First-principles data

According to GGA-PBEsol, orthorhombic AlCuTi2 (space group Pmmm) (-1.5% biaxial strain in the (001) plane) has a DOS near EF (about ±0.2 eV) of 0.935 states/eV per atom, an energy difference ΔE with respect to the unstrained lattice of 5.109 meV atom⁻¹ and a mean in-plane stress (negative in compression) of -3.304 GPa.
At the HSE06 hybrid DFT level, V5Al2C3 (space group R-3m) (+1.5% shear strain between [1-100] and [11-20]) shows a DOS near EF (about ±0.2 eV) of 0.373 states/eV per atom, an energy difference ΔE with respect to the unstrained lattice of 1.311 meV atom⁻¹ and a tangential stress of 2.452 GPa.
At the r2SCAN meta-GGA level, cubic FeMn2As (space group F-43m) (+1% uniaxial strain along [111]) (remark: doubtful) shows a DOS near EF (about ±0.2 eV) of 0.428 states/eV per atom, an average vF of 2.753 10⁵ m/s, a spin polarization near the Fermi level of 96.82 % and a largest atomic spin magnetic moment of 3.023 μ_B.
According to AM05, B2Al2NP3 (space group P3m1) (-0.5% uniaxial strain along [11-20]) has a DOS near EF (about ±0.2 eV) of 0.090 states/eV per atom.
At the SOGGA level, orthorhombic FeMnNb (space group Imma) (+1% uniaxial strain along [100]) shows a DOS near EF (about ±0.2 eV) of 1.312 states/eV per atom.
At the mBEEF level, tetragonal CuFr2Cl5 (space group P4/mmm) (remark: doubtful: the average over energy may be far from the value at the Fermi level itself, and can even change the other way) shows a DOS near EF (about ±0.2 eV) of 0.381 states/eV per atom.
At the GGA-PBEsol level, body-centered cubic Al (at 5 GPa) shows a DOS near EF (about ±0.2 eV) of 0.404 states/eV per atom and an average vF of 16.09 10⁵ m/s.
According to HSE06 hybrid DFT, orthorhombic Y4Sb3S (space group Pmm2) has a DOS near EF (about ±0.2 eV) of 0.254 states/eV per atom.
At the GGA-PBEsol level, tetragonal In3BSb4 (space group P4/mmm) (remark: doubtful) shows a DOS near EF (about ±0.2 eV) of 0.497 states/eV per atom.
According to DFT-LDA, orthorhombic NiCoPdV (space group Pmmm) has a DOS near EF (about ±0.2 eV) of 0.896 states/eV per atom, an average vF of 1.855 10⁵ m/s, an isotropic shear modulus μ (Hill approximation) of 130.2 GPa, an E_Hill of 335.6 GPa, a Poisson's ratio (Hill) of 0.289 and an aggregate compressional wave velocity VP of 6.632 km/s.
At the SCAN+rVV10 level, monoclinic TiCoScSi2 (space group C2/m) (+3% biaxial strain in the (100) plane, other dimensions held) shows a DOS near EF (about ±0.2 eV) of 0.583 states/eV per atom.
According to GGA-PBEsol, Ni2Co3Ru5 (space group Amm2) (Amm2 order with 50% unlike pairs) has a DOS near EF (about ±0.2 eV) of 1.379 states/eV per atom, a spin polarization near the Fermi level of -5.87 %, a largest atomic spin magnetic moment of 0.837 μ_B and an E − E(Amm2 order, 60% unlike pairs) of 10.24 meV atom⁻¹.
At the r2SCAN meta-GGA level, tetragonal Ag5ScAs (space group P4/mmm) shows a DOS near EF (about ±0.2 eV) of 0.503 states/eV per atom.
According to DFT-LDA, a sheet of HfSn2Te6 (remark: doubtful) has a DOS near EF (about ±0.2 eV) of 0.385 states/eV per atom.
According to HSE06 hybrid DFT, tetragonal Zn3Ir4Si (space group I4/mmm) has a DOS near EF (about ±0.2 eV) of 0.178 states/eV per atom, an isotropic shear modulus μ (Hill approximation) of 115.0 GPa, an E_Hill of 298.6 GPa, an elastic stiffness constant C11 of 416.3 GPa, an elastic stiffness constant C12 of 168.2 GPa and an elastic stiffness constant C13 of 174.5 GPa.
According to GGA-PBEsol, rhombohedral NbTi3C2N2 (space group R3m) (-3% uniaxial strain along [11-20]) has a DOS near EF (about ±0.2 eV) of 0.356 states/eV per atom, an energy difference ΔE with respect to the unstrained lattice of 13.41 meV atom⁻¹ and a tension-positive uniaxial stress of -14.64 GPa.
At the rVV10 level, hexagonal Co3Rh (space group P-6m2) (on the lattice of FeCo3) shows a DOS near EF (about ±0.2 eV) of 1.152 states/eV per atom, an average vF of 2.912 10⁵ m/s, a spin polarization near the Fermi level of -19.11 % and a largest atomic spin magnetic moment of 1.720 μ_B.
At the GGA-PBEsol level, rhombohedral Ga3In2NSb4 (space group R3m) shows a DOS near EF (about ±0.2 eV) of 0.224 states/eV per atom.
At the r2SCAN meta-GGA level, rhombohedral MoLu3O (space group R-3c) shows a DOS near EF (about ±0.2 eV) of 0.476 states/eV per atom.
According to r2SCAN meta-GGA, tetragonal Al2NiCo2Ru3 (space group P4/mmm) has a DOS near EF (about ±0.2 eV) of 0.706 states/eV per atom, a spin polarization near the Fermi level of -18.66 % and a largest atomic spin magnetic moment of 2.118 μ_B.
According to SG4, rhombohedral Al2Ga2N3P (space group R3m) (+1% biaxial strain in the (0001) plane) has a DOS near EF (about ±0.2 eV) of 0.083 states/eV per atom.
According to HSE06 hybrid DFT, gamma-TiAl (space group P4/mmm) has a DOS near EF (about ±0.2 eV) of 0.552 states/eV per atom and an average vF of 5.438 10⁵ m/s.
According to GGA-PBEsol, monoclinic InB3P4 (space group Cm) has a DOS near EF (about ±0.2 eV) of 0.196 states/eV per atom.
According to r2SCAN meta-GGA, cubic Cu3Ta (space group Fm-3m) has a DOS near EF (about ±0.2 eV) of 0.356 states/eV per atom and an average vF of 4.756 10⁵ m/s.
At the M11-L level, tetragonal AlRh2YGe (space group P4/nmm) shows a DOS near EF (about ±0.2 eV) of 0.515 states/eV per atom.
According to WC, Co3Zn4 (space group R-3m) (remark: doubtful: the cells may differ in a second way, such as a distortion that only some of them made, so their differences needn't come from the stated change) has a DOS near EF (about ±0.2 eV) of 0.966 states/eV per atom.
At the r2SCAN meta-GGA level, orthorhombic LiO3 (space group Imm2) (+3.6% shear strain between [010] and [100]) shows a DOS near EF (about ±0.2 eV) of 0.189 states/eV per atom, an average vF of 3.534 10⁵ m/s, an energy difference ΔE with respect to the unstrained lattice of 1.312 meV atom⁻¹ and a tangential stress of 1.236 GPa.
According to GGA-PBEsol, tetragonal Ni2Mn3 (space group P4/mmm) (remark: doubtful) has a DOS near EF (about ±0.2 eV) of 0.862 states/eV per atom, a spin polarization near the Fermi level of -19.54 %, a largest atomic spin magnetic moment of 3.422 μ_B, a magnetocrystalline anisotropy energy (positive for an easy axis) of 0.019 meV atom⁻¹, a K_MCA (> 0 for an easy axis) of 0.267 MJ/m³ and a μ_orb of the most magnetic element of 0.012 μ_B.
At the r2SCAN meta-GGA level, hexagonal PdUGe (space group P-62m) shows a DOS near EF (about ±0.2 eV) of 0.949 states/eV per atom, a spin polarization near the Fermi level of 71.49 % and a largest atomic spin magnetic moment of 2.471 μ_B.
According to GGA-PBEsol, cubic GaLi2Ca (space group Fm-3m) has a DOS near EF (about ±0.2 eV) of 0.725 states/eV per atom, an average vF of 3.559 10⁵ m/s, an isotropic shear modulus μ (Hill approximation) of 14.55 GPa, an E_Hill of 37.78 GPa, a Poisson's ratio (Hill) of 0.298 and an aggregate compressional wave velocity VP of 4.356 km/s.
According to WC, tetragonal Ag5TaMg4 (space group P4/mmm) has a DOS near EF (about ±0.2 eV) of 0.421 states/eV per atom.
At the r2SCAN meta-GGA level, La2Pd2Sn (space group P4/mbm) shows a DOS near EF (about ±0.2 eV) of 0.529 states/eV per atom.